First-principles data

cubic C [Fd-3m, #227], interstitial N at the Lomer edge dislocation, Burgers vector 1/2⟨110⟩, line along ⟨110⟩, glide plane (001), core structure: 5/7 ring, one defect per 10.1 Å of line; r2SCAN (remark: the crystal between the cell's cores is strongly sheared); d_NN(N), bulk, q = 0 1.27 Å; Löwdin charge of N in the bulk, charge state 0 -0.24 e; Hirshfeld μ(N), bulk site, charge state 0 0.06 μB; relaxation volume in the bulk, charge state 0 10.1 Å3